Simulation summary

formula & symmetry & method & plasma frequency for light polarized along a [eV] & Drude plasma frequency for E ∥ b [eV] & intraband plasma frequency for c-axis polarisation [eV] & plasma frequency maximized over polarization directions [eV] \\
\hline
SbSe₂ & P3̄m1, No. 164 & r2SCAN+rVV10 & 4.12 & 4.12 & 2.95 & 4.12 \\